Relaxed structures from a DFT study of monolayer H-WTe2 on a polar monolayer of CuInP2S6; √3×√3 on 1×1 cells, rotated by 30°, the polar layer strained to fit

They can include metastable forms, forms that only their symmetry keeps from distorting, and reference structures, such as a clean host or a free molecule. Many lattices were held, and may come from another functional.

A free-standing sheet (1 Cu, 1 In, 2 P and 6 S atoms), relaxed in r2SCAN+rVV10:
10
Lattice="5.3111 -3.0664 0 5.3111 3.0664 0 0 0 18" pbc="T T F"
S 5.239 -1.117 7.325
S 1.724 -0.912 7.325
S 3.659 2.03 7.325
P 0 0 7.846
In 7.081 0 8.76
P 0 0 10.072
Cu 3.541 0 10.359
S 6.944 -1.97 10.673
S 8.857 0.866 10.673
S 5.444 1.104 10.673

A free-standing sheet (1 Cu, 1 In, 2 P and 6 S atoms), relaxed in rev-vdW-DF2:
10
Lattice="5.2961 -3.0577 0 5.2961 3.0577 0 0 0 18" pbc="T T F"
S 5.181 -1.095 7.306
S 1.757 -0.882 7.306
S 3.654 1.977 7.306
P 0 0 7.831
In 7.062 0 8.732
P 0 0 10.079
Cu 3.531 0 10.391
S 6.926 -1.934 10.693
S 8.805 0.85 10.693
S 5.454 1.085 10.693

A free-standing sheet (1 Cu, 1 In, 2 P, 6 S, 6 Te and 3 W atoms), loosely relaxed in rev-vdW-DF2:
19
Lattice="5.2961 -3.0577 0 5.2961 3.0577 0 0 0 25" pbc="T T F"
S 5.423 -1.086 7.05
S 8.821 -0.876 7.05
S 6.94 1.962 7.05
P 7.062 0 7.574
In 3.531 0 8.468
P 7.062 0 9.826
Cu 0 0 10.171
S 3.392 -1.927 10.442
S 5.269 0.843 10.442
S 1.931 1.084 10.442
Te 3.533 -2.04 14.308
Te 1.763 1.018 14.308
Te 5.296 1.022 14.308
W 0 0 16.133
W 3.531 0 16.129
W 7.062 0 16.129
Te 3.53 -2.038 17.95
Te 1.766 1.02 17.95
Te 5.296 1.018 17.95

A free-standing sheet (1 Cu, 1 In, 2 P, 6 S, 6 Te and 3 W atoms), loosely relaxed in rev-vdW-DF2:
19
Lattice="5.2961 -3.0577 0 5.2961 3.0577 0 0 0 25" pbc="T T F"
S 5.424 -1.086 7.323
S 8.821 -0.875 7.323
S 6.94 1.961 7.323
P 7.062 0 7.847
In 3.531 0 8.738
P 7.062 0 10.101
Cu 0 0 10.446
S 3.397 -1.927 10.714
S 5.267 0.847 10.714
S 1.929 1.08 10.714
Te 1.762 -1.017 14.032
Te 5.296 -1.024 14.032
Te 3.534 2.041 14.032
W 3.53 -2.038 15.854
W 1.766 1.02 15.854
W 5.296 1.018 15.854
Te 1.765 -1.019 17.674
Te 5.296 -1.02 17.674
Te 3.532 2.039 17.674

A free-standing sheet (1 Cu, 1 In, 2 P, 6 S, 6 Te and 3 W atoms), loosely relaxed in rev-vdW-DF2:
19
Lattice="5.2961 -3.0577 0 5.2961 3.0577 0 0 0 25" pbc="T T F"
S 5.425 -1.086 7.284
S 8.821 -0.874 7.284
S 6.939 1.961 7.284
P 7.062 0 7.811
In 3.531 0 8.688
P 7.062 0 10.064
Cu 0 0 10.543
S 3.385 -1.916 10.68
S 5.263 0.832 10.68
S 1.944 1.085 10.68
Te 0 0 14.061
Te 3.531 0 14.057
Te 7.062 0 14.064
W 1.768 -1.018 15.88
W 5.293 -1.018 15.88
W 3.531 2.035 15.88
Te 0 0 17.699
Te 3.531 0 17.704
Te 7.062 0 17.699

A free-standing sheet (1 Cu, 1 In, 2 P, 6 S, 6 Te and 3 W atoms), loosely relaxed in rev-vdW-DF2:
19
Lattice="5.2961 -3.0577 0 5.2961 3.0577 0 0 0 25" pbc="T T F"
S 5.424 -1.086 7.302
S 8.821 -0.875 7.302
S 6.939 1.961 7.302
P 7.062 0 7.826
In 3.531 0 8.718
P 7.062 0 10.081
Cu 0 0 10.411
S 3.397 -1.928 10.694
S 5.267 0.848 10.694
S 1.928 1.08 10.694
Te 1.759 -1.015 14.057
Te 5.296 -1.027 14.057
Te 3.538 2.042 14.057
W 0 0 15.884
W 3.531 0 15.874
W 7.062 0 15.874
Te 1.768 -1.021 17.698
Te 5.296 -1.016 17.698
Te 3.528 2.037 17.698

A free-standing sheet (1 Cu, 1 In, 2 P, 6 S, 6 Te and 3 W atoms), loosely relaxed in rev-vdW-DF2:
19
Lattice="5.2961 -3.0577 0 5.2961 3.0577 0 0 0 25" pbc="T T F"
S 5.423 -1.086 7.049
S 8.821 -0.876 7.049
S 6.94 1.962 7.049
P 7.062 0 7.573
In 3.531 0 8.467
P 7.062 0 9.825
Cu 0 0 10.174
S 3.391 -1.926 10.441
S 5.269 0.842 10.441
S 1.932 1.084 10.441
Te 3.532 -2.04 14.308
Te 1.764 1.019 14.308
Te 5.297 1.021 14.308
W 1.766 -1.019 16.131
W 5.296 -1.019 16.131
W 3.53 2.038 16.131
Te 3.531 -2.039 17.951
Te 1.765 1.019 17.951
Te 5.296 1.02 17.951

A free-standing sheet (1 Cu, 1 In, 2 P, 6 S, 6 Te and 3 W atoms), relaxed in r2SCAN+rVV10:
19
Lattice="5.3111 -3.0664 0 5.3111 3.0664 0 0 0 25" pbc="T T F"
S 5.435 -1.043 7.326
S 8.808 -0.904 7.326
S 7.001 1.947 7.326
P 7.081 0 7.849
In 3.541 0 8.739
P 7.081 0 10.078
Cu 0 0 10.547
S 3.394 -1.953 10.678
S 5.305 0.849 10.678
S 1.923 1.104 10.678
Te 0 0 14.055
Te 3.541 0 14.052
Te 7.081 0 14.067
W 3.544 -2.037 15.858
W 1.775 1.016 15.858
W 5.304 1.021 15.858
Te 0 0 17.656
Te 3.541 0 17.664
Te 7.081 0 17.653

A free-standing sheet (1 Cu, 1 In, 2 P, 6 S, 6 Te and 3 W atoms), loosely relaxed in rev-vdW-DF2:
19
Lattice="5.2961 -3.0577 0 5.2961 3.0577 0 0 0 25" pbc="T T F"
S 3.687 -1.972 7.309
S 1.745 0.851 7.309
S 5.16 1.121 7.309
Cu 7.062 0 7.617
P 3.531 0 7.921
In 0 0 9.273
P 3.531 0 10.178
S 1.888 -1.088 10.706
S 5.295 -0.879 10.706
S 3.41 1.967 10.706
Te 7.058 -2.035 14.049
Te 5.301 1.02 14.049
Te 8.826 1.015 14.049
W 0 0 15.87
W 3.531 0 15.865
W 7.062 0 15.871
Te 3.531 -2.037 17.69
Te 1.766 1.018 17.69
Te 5.295 1.019 17.69

A free-standing sheet (1 Cu, 1 In, 2 P, 6 S, 6 Te and 3 W atoms), loosely relaxed in rev-vdW-DF2:
19
Lattice="5.2961 -3.0577 0 5.2961 3.0577 0 0 0 25" pbc="T T F"
S 3.687 -1.972 7.035
S 1.744 0.85 7.035
S 5.16 1.122 7.035
Cu 7.062 0 7.34
P 3.531 0 7.651
In 0 0 8.995
P 3.531 0 9.903
S 1.886 -1.079 10.431
S 5.287 -0.885 10.431
S 3.419 1.963 10.431
Te 1.765 -1.02 14.325
Te 5.297 -1.019 14.325
Te 3.531 2.039 14.325
W 3.53 -2.038 16.147
W 1.766 1.019 16.147
W 5.296 1.019 16.147
Te 1.765 -1.019 17.967
Te 5.296 -1.019 17.967
Te 3.531 2.039 17.967

A free-standing sheet (1 Cu, 1 In, 2 P, 6 S, 6 Te and 3 W atoms), loosely relaxed in rev-vdW-DF2:
19
Lattice="5.2961 -3.0577 0 5.2961 3.0577 0 0 0 25" pbc="T T F"
S 3.687 -1.972 7.321
S 1.745 0.85 7.321
S 5.16 1.121 7.321
Cu 7.062 0 7.628
P 3.531 0 7.935
In 0 0 9.281
P 3.531 0 10.188
S 1.888 -1.086 10.713
S 5.293 -0.88 10.713
S 3.412 1.966 10.713
Te 0 0 14.02
Te 3.531 0 14.048
Te 7.062 0 14.028
W 5.305 -1.028 15.853
W 8.83 -1.008 15.853
W 7.05 2.035 15.853
Te 0 0 17.68
Te 3.531 0 17.663
Te 7.062 0 17.676

A free-standing sheet (1 Cu, 1 In, 2 P, 6 S, 6 Te and 3 W atoms), loosely relaxed in rev-vdW-DF2:
19
Lattice="5.2961 -3.0577 0 5.2961 3.0577 0 0 0 25" pbc="T T F"
S 3.687 -1.972 7.034
S 1.745 0.851 7.034
S 5.16 1.122 7.034
Cu 7.062 0 7.339
P 3.531 0 7.649
In 0 0 8.993
P 3.531 0 9.902
S 1.886 -1.079 10.43
S 5.287 -0.885 10.43
S 3.419 1.963 10.43
Te 5.298 -1.019 14.327
Te 8.826 -1.018 14.327
Te 7.061 2.037 14.327
W 0 0 16.148
W 3.531 0 16.148
W 7.062 0 16.15
Te 1.766 -1.019 17.969
Te 5.295 -1.019 17.969
Te 3.531 2.038 17.969

A free-standing sheet (1 Cu, 1 In, 2 P, 6 S, 6 Te and 3 W atoms), loosely relaxed in rev-vdW-DF2:
19
Lattice="5.2961 -3.0577 0 5.2961 3.0577 0 0 0 25" pbc="T T F"
S 3.688 -1.972 7.283
S 1.745 0.85 7.283
S 5.16 1.122 7.283
Cu 7.062 0 7.586
P 3.531 0 7.897
In 0 0 9.244
P 3.531 0 10.151
S 1.887 -1.084 10.677
S 5.291 -0.882 10.677
S 3.414 1.966 10.677
Te 0 0 14.068
Te 3.531 0 14.083
Te 7.062 0 14.072
W 7.058 -2.038 15.894
W 5.298 1.022 15.894
W 8.828 1.016 15.894
Te 0 0 17.716
Te 3.531 0 17.713
Te 7.062 0 17.716

A free-standing sheet (1 Cu, 1 In, 2 P, 6 S, 6 Te and 3 W atoms), relaxed in r2SCAN+rVV10:
19
Lattice="5.3111 -3.0664 0 5.3111 3.0664 0 0 0 25" pbc="T T F"
S 3.672 -1.962 7.333
S 1.776 0.867 7.333
S 5.174 1.095 7.333
Cu 7.081 0 7.657
P 3.541 0 7.931
In 0 0 9.246
P 3.541 0 10.161
S 1.891 -1.047 10.679
S 5.273 -0.906 10.679
S 3.459 1.953 10.679
Te 7.08 -2.043 14.073
Te 5.313 1.023 14.073
Te 8.851 1.02 14.073
W 1.771 -1.022 15.874
W 5.311 -1.021 15.874
W 3.54 2.043 15.874
Te 7.081 -2.044 17.673
Te 5.312 1.022 17.673
Te 8.852 1.021 17.673

A free-standing sheet (1 Cu, 1 In, 2 P, 6 S, 6 Te and 3 W atoms), relaxed in rev-vdW-DF2:
19
Lattice="5.2961 -3.0577 0 5.2961 3.0577 0 0 0 25" pbc="T T F"
S 5.426 -1.088 7.322
S 8.821 -0.872 7.322
S 6.937 1.96 7.322
P 7.062 0 7.849
In 3.531 0 8.722
P 7.062 0 10.101
Cu 0 0 10.62
S 3.384 -1.914 10.716
S 5.262 0.83 10.716
S 1.947 1.084 10.716
Te 0 0 14.016
Te 3.531 0 14.007
Te 7.062 0 14.022
W 3.532 -2.031 15.836
W 1.772 1.015 15.836
W 5.289 1.016 15.836
Te 0 0 17.652
Te 3.531 0 17.663
Te 7.062 0 17.652

A free-standing sheet (1 Cu, 1 In, 2 P, 6 S, 6 Te and 3 W atoms), relaxed in rev-vdW-DF2:
19
Lattice="5.2961 -3.0577 0 5.2961 3.0577 0 0 0 25" pbc="T T F"
S 3.688 -1.972 7.338
S 1.744 0.85 7.338
S 5.16 1.122 7.338
Cu 7.062 0 7.643
P 3.531 0 7.949
In 0 0 9.302
P 3.531 0 10.204
S 1.889 -1.089 10.732
S 5.295 -0.878 10.732
S 3.409 1.967 10.732
Te 7.059 -2.037 14.018
Te 5.299 1.021 14.018
Te 8.827 1.016 14.018
W 1.767 -1.02 15.84
W 5.296 -1.018 15.84
W 3.53 2.037 15.84
Te 7.061 -2.038 17.66
Te 5.297 1.02 17.66
Te 8.827 1.018 17.66

A free-standing sheet (1 Cu, 1 In, 2 P and 6 S atoms), relaxed in optB86b-vdW:
10
Lattice="5.2904 -3.0544 0 5.2904 3.0544 0 0 0 18" pbc="T T F"
S 5.175 -1.092 7.308
S 1.758 -0.881 7.308
S 3.648 1.973 7.308
P 0 0 7.831
In 7.054 0 8.736
P 0 0 10.077
Cu 3.527 0 10.37
S 6.92 -1.932 10.691
S 8.794 0.85 10.691
S 5.447 1.082 10.691

A free-standing sheet (1 Cu, 1 In, 2 P, 6 S, 6 Te and 3 W atoms), relaxed in optB86b-vdW:
19
Lattice="5.2904 -3.0544 0 5.2904 3.0544 0 0 0 25" pbc="T T F"
S 5.418 -1.088 7.32
S 8.814 -0.873 7.32
S 6.93 1.96 7.32
P 7.054 0 7.846
In 3.527 0 8.723
P 7.054 0 10.096
Cu 0 0 10.592
S 3.382 -1.912 10.712
S 5.255 0.83 10.712
S 1.944 1.082 10.712
Te 0 0 14.014
Te 3.527 0 14.008
Te 7.054 0 14.022
W 3.529 -2.029 15.837
W 1.768 1.013 15.837
W 5.283 1.016 15.837
Te 0 0 17.655
Te 3.527 0 17.664
Te 7.054 0 17.653

A free-standing sheet (1 Cu, 1 In, 2 P, 6 S, 6 Te and 3 W atoms), relaxed in optB86b-vdW:
19
Lattice="5.2904 -3.0544 0 5.2904 3.0544 0 0 0 25" pbc="T T F"
S 3.683 -1.972 7.337
S 1.741 0.851 7.337
S 5.157 1.121 7.337
Cu 7.054 0 7.664
P 3.527 0 7.949
In 0 0 9.296
P 3.527 0 10.201
S 8.695 -1.088 10.728
S 5.291 -0.878 10.728
S 7.175 1.966 10.728
Te 7.051 -2.035 14.017
Te 5.293 1.02 14.017
Te 8.817 1.015 14.017
W 1.765 -1.018 15.84
W 5.29 -1.017 15.84
W 3.526 2.035 15.84
Te 7.053 -2.036 17.66
Te 5.291 1.019 17.66
Te 8.817 1.017 17.66
